With PBEsol, we obtain for Cs2KMoCl6 in Fm-3m, no. 225 an E_f of -1.63 eV per atom.
With r²SCAN, we obtain for BeZn4Se3Te2 in Imm2, no. 44 a longest Zn bond length in the first coordination shell of 2.605 Å.